* Ni2GeSi [Pmn21]: PBEsol (remark: without LO-TO splitting) ω_max(Γ) 396 cm-1
* spinel cadmium aluminum oxide: PBE+U volume 10.9 Å^3/atom
* ordered TiGe0.5Si1.5 [C2, monoclinic]: vdW-DF-C09 (remark: doubtful: it includes the strain energy of another functional's geometry) ΔHf -0.58 eV atom⁻¹
* NbC [I4/mmm], neutral O interstitial, under -0.8% of biaxial strain in the (001) plane, 32-atom cell: PBEsol maximum host-atom displacement 0.289 Å
* Cd3SeTe2 [Imm2, orthorhombic], (010) surface plane, 6.7 Å film: r²SCAN ionization potential (IP) 5.67 eV
* AlBN2 [P3m1, trigonal], (11-20) surface plane, 7.1 Å film: HSE06@PBE ionization potential (IP) 5.83 eV
* rock-salt InN [Fm-3m]: PBEsol (remark: doubtful: the gap is so narrow that the bands may be crossed or inverted) computed band-gap energy 0.04 eV; vs experiment: InN (phase not stated): band gap = 0.7 eV (typical value)
* Ga3Te2Se [Cm, monoclinic], arsenic substituting for tellurium (AsTe) (site 1 of 4), 8.33% As: PBE+D3(BJ) length of lattice vector a 16.57 Å, b-axis length 4.012 Å, unit-cell edge length c 10.24 Å, average distance from the dopant site to its 3 nearest neighbors 2.463 Å, change in average atomic volume -1.617 %
* KFeCl3 [Pnma, orthorhombic]: PET-OMat-S (machine-learned potential) ΔHf -1.38 eV atom⁻¹
* MgCdAl2In2S8 [Imm2, orthorhombic]: PBE average electron effective mass 0.55 m0
* InGaPAs [Pmn21], (100) surface, 8.3 Å film: PBE average nearest-neighbor distance 2.442 Å, film thickness measured between the outermost atomic centers 6.730 Å, shortest interatomic distance 2.342 Å
* Hf3Ru3As2P [P3, trigonal], antimony substituting for arsenic (SbAs) (next to 3 Hf and 6 Ru), 1 in 6: PBEsol length of lattice vector a 6.462 Å, unit-cell edge length c 3.918 Å, average distance from the dopant site to its 9 nearest neighbors 2.687 Å, change in average atomic volume 1.808 %